lone Co adatom at a step of Cu(100) whose edge runs along a close-packed row; RPBE; ΔE(terrace → step foot) -0.410 eV